At the DFT-PBEsol level, Mn solute at the Σ9(221)[1-10] STGB in fcc Rh (solute coverage of one atom per 0.87 nm²) (remark: the same calculation in r2SCAN missed its lab check) shows a segregation energy from a substitutional site in bulk Rh (negative if bound) (most stable site) of -0.06 eV.
According to DFT (r2SCAN), Si at the coincidence interface of Rh(111) with N-terminated TiN(111) (substituting on the most open Rh site, one solute atom per 1.00 nm², matched at 16:13 surface cells, rotated by 13.9°, TiN strained by -0.4% and -0.4%) (remark: not checked against measurements; an idealized interface, with no sites tried inside the TiN) has a segregation energy from a substitutional site in bulk Rh (negative if bound) of -0.11 eV.